Simulation summary

1. tetragonal Pt₄Cu₃ intermetallic in #139, (100) face, 6.8 Å thick: HISS calculated band-gap energy 0.0 eV